Relaxed structures from a DFT study of the aqueous cleavage of the In-N bond of In(OH)2(H2O)-NHIn(OH)2(H2O) (a cluster model of InN) by F⁻; 3 further explicit waters

They can include metastable forms and fragments. Learned potentials proposed many of the starting structures.

The products' complex (1 F, 15 H, 2 In, 1 N and 9 O atoms, charge -1, singlet), relaxed in B3LYP-D4 in a continuum of water:
28
pbc="F F F"
O 2.033 1.354 2.2
In 0.097 0.612 1.752
O -1.065 1.954 2.928
O -1.539 -0.444 0.859
N 0.146 -0.896 3.507
In -0.104 -0.805 -2.872
O 0.251 -2.237 -1.374
O 1.341 -0.926 0.563
O 0.57 1.128 -2.396
F 1.628 -1.319 -3.971
O -1.959 -0.324 -1.628
O 0.009 2.036 -0.068
O -1.424 -1.071 -4.454
H 1.931 2.133 2.765
H -1.34 2.705 2.382
H -2.351 -0.187 1.318
H -0.918 -1.292 -5.25
H 0.583 -0.496 4.342
H 0.9 -2.883 -1.69
H 2.144 -0.529 0.192
H 1.512 1.215 -2.604
H 0.677 -1.737 3.265
H -1.788 -0.342 -0.598
H -2.31 0.557 -1.827
H 0.906 -1.449 -0.201
H -0.793 -1.203 3.775
H 0.603 2.79 0.072
H 0.261 1.656 -0.99

The reactants' complex (1 F, 15 H, 2 In, 1 N and 9 O atoms, charge -1, singlet), relaxed in B3LYP-D4 in a continuum of water:
28
pbc="F F F"
O -1.066 -0.692 2.237
In 0.898 -1.034 1.533
O 2.32 -1.645 2.913
O 0.383 -2.874 0.506
N 1.322 -0.138 -0.393
In -0.435 0.294 -1.662
O 0.323 2.529 -1.555
O -1.208 -1.83 -1.208
O -2.181 0.831 -2.698
F 0.061 2.889 0.96
O 1.317 1.146 2.341
O -1.583 0.962 0.264
O 0.621 -0.195 -3.435
H -1.239 -2.368 -2.014
H 2.424 -2.606 2.845
H -0.277 3.128 -2.025
H -0.06 -3.495 1.104
H 1.924 -0.772 -0.926
H 0.268 2.79 -0.583
H -0.599 -2.334 -0.541
H -1.568 -1.518 2.169
H -2.849 1.112 -2.056
H 1.046 1.256 3.265
H 0.824 1.858 1.821
H -1.076 1.751 0.596
H -1.498 0.295 1.017
H 0.041 -0.061 -4.199
H 1.863 0.722 -0.277
